Computed values

r2SCAN gives YAgAu (P4/nmm) a σ_abs/V for a small spherical nanoparticle in water at λ = 400–700 nm of 17 μm²/μm³ and a σ_abs/V for a small spherical nanoparticle in water at λ = 700–1350 nm of 7.0 μm²/μm³.